According to RPBE ΔSCF on r2SCAN+rVV10 geometries, a surface W atom (bonded to H and 10 W, and to C and Ga of the adsorbate; 0.1 Å above the adsorbate-free surface's top heavy atom) beside reacted GaMe3 (split into CH3Ga (on W) and 2 × CH3 (on W)) on bare W(110) (coverage 0.88 per nm²) (remark: its lab check passed, but had no case like this; other products may be lower) has a BE(W 4f7/2) relative to the Fermi edge with single-line experimental calibration of 31.34 eV and a tungsten 4f7/2 core-electron binding energy shift (ΔCEBE) from the same level in the substrate of -0.05 eV.